First-principles data

r2SCAN meta-GGA gives HfNi₃P₂ [C2/m, monoclinic] an incompressibility of 206 GPa. r2SCAN+rVV10 predicts that Ga2Se3 [R-3m] has an energy per unit area required to peel a layer from the bulk of 19.2 meV/Å^2. r2SCAN+D4 predicts that a (102̄)-oriented surface of TiSe₃ [P2₁/m, monoclinic] has a surface energy γ of 0.26 J/m². the study of adsorption in HSE06+D4 (starting from r2SCAN+rVV10's structures) gives the (010) surface of Cs2ZnSe2 [Ibam] an E_ads(H) from HSE06+D4 of 1.78 eV. r2SCAN meta-GGA gives Zr₁₀ReSb₅ [I422, tetragonal] a total magnetic moment per atom of 0.00 μB per atom. r2SCAN meta-GGA gives interstitial Cl in ScMgAl2 [P4/mmm] a binding energy of an extra chlorine atom to the host lattice of -1.63 eV, an effective volume of one added chlorine atom of 27.8 Å3 and a change in total cell magnetisation on addition of one chlorine atom of 0.00 μ_B. r2SCAN meta-GGA gives Li₂GeOS₂ [Cmc2₁, orthorhombic] a formation energy from the elements of -1.36 eV atom⁻¹. HSE06 hybrid DFT gives K2Mg3SnP4 [C222] a total magnetic moment per atom of 0.00 μB per atom. r2SCAN meta-GGA gives HfIrSn [P6̄2m, hexagonal] an incompressibility of 180 GPa. DFT-LDA predicts that Y₃₁NbAg₃₂ [Im3̄m, cubic] (remark: the magnetic order is undecided) has a total magnetic moment per atom of 0.04 μB per atom. HSE06 hybrid DFT gives InP3O9 [P-1] a formation energy from the elements of -2.19 eV atom⁻¹. r2SCAN+rVV10 predicts that K2MgSnTe4 [I-42m] has a total magnetic moment per atom of 0.00 μB per atom.